- Mg at the Σ7(111) twist GB in fcc Cu, replacing Cu at the most open boundary site, coverage of one solute atom per 1.16 nm²: r²SCAN (remark: this method missed its lab check) segregation energy from a substitutional site in bulk Cu (negative if bound) -0.21 eV
- Ni at the coincidence interface of Cu(001) with TiN(001), substituting on the most open Cu site, one solute atom per 0.83 nm², matched at 13:9 surface cells, rotated by 33.7°, TiN strained by 1.5% and 1.5%: r²SCAN (remark: not checked against measurements; an idealized interface, with no sites tried inside the TiN) segregation energy from a substitutional site in bulk Cu (negative if bound) 0.10 eV
- Ga at the coincidence interface of Cu(111) with Si-terminated 3C-SiC(111), substituting for Cu 1.2 Å from the interface plane, one solute atom per 0.72 nm², matched at 13:9 surface cells, rotated by 13.9°, SiC strained by -1.4% and -1.4%: r²SCAN (remark: not checked against measurements; an idealized interface, with no sites tried inside the SiC) segregation energy from a substitutional site in bulk Cu (negative if bound) -0.06 eV
- Hf segregant at the Al-terminated Cu(111)/α-Al2O3(0001) coincidence interface, solute coverage 1 atom per 0.72 nm², 13:4 coincidence cell, 13.9° rotation, Al2O3 strained -4.2% and -4.2%: GGA-PBEsol (remark: not checked against measurements; an idealized interface, with no sites tried inside the Al2O3; the cell's two interfaces act on each other across the thin layer) segregation energy from a substitutional site in bulk Cu (negative if bound) (most stable site) -2.16 eV
- Ru at the coincidence interface of Cu(111) with two sheets of 2H-MoS2, solute on an Cu site 3.2 Å from the interface, one per 1.04 nm², 19:12 cell match, 6.6° rotation, MoS2 strain -0.2% and -0.2%: r2SCAN+rVV10 (remark: not checked against measurements; an idealized interface, with no sites tried inside the MoS2) segregation energy from a substitutional site in bulk Cu (negative if bound) 0.09 eV
- titanium at the coincidence-lattice interface between Cu(111) and the Al-terminated (0001) face of wurtzite-structure AlN, most compressed Cu site, solute density 1/0.72 nm⁻², coincidence cell 13:9, twist 13.9°, ε(AlN) = -2.2%, -2.2%: r²SCAN (remark: not checked against measurements; an idealized interface, with no sites tried inside the AlN) segregation energy from a substitutional site in bulk Cu (negative if bound) 0.04 eV
- Ga at the coincidence interface of Cu(111) with O-terminated α-quartz SiO2(0001), one solute atom per 0.66 nm², matched at 4:1 surface cells, rotated by 0°, SiO2 strained by 2.8% and 2.8%: r²SCAN (remark: not checked against measurements; an idealized interface, with no sites tried inside the SiO2) segregation energy from a substitutional site in bulk Cu (negative if bound) (most stable site) -0.53 eV
- W at the Cu(111)/bilayer graphene coincidence interface, one solute in every 0.66 nm², 12:13 surface cells coincident, 16.1° twist, graphene lattice strained by -1.5% and -1.5%: rev-vdW-DF2 (remark: not checked against measurements; an idealized interface, with no sites tried inside the graphene) segregation energy from a substitutional site in bulk Cu (negative if bound) (most stable site) 0.02 eV
- chlorine segregated at the Cu(111)∥Mo(110) coincidence interface, area per solute 1.11 nm², surface cell ratio 10:8, relative rotation 5.3°, residual Mo strain 0.3% / -1.7%: GGA-PBEsol (remark: not checked against measurements; an idealized interface, with no sites tried inside the Mo) segregation energy from a substitutional site in bulk Cu (negative if bound) (most stable site) -0.52 eV
- Sb at the coincidence-type interphase boundary between (111)-oriented Cu and (0001)-oriented, Ta-terminated trigonal Ta2N, solute on the most open Cu site, one per 0.72 nm², 13:9 cell match, 13.9° rotation, Ta2N strain -1.2% and -1.2%: r²SCAN (remark: not checked against measurements; an idealized interface, with no sites tried inside the Ta2N) segregation energy from a substitutional site in bulk Cu (negative if bound) -0.08 eV